Crystal & Symmetry & Theory & Volume [Å³ per atom] \\
\hline
Mn4IrPt3Sn4 & P-43m & DFT (PBEsol) & 19.0 \\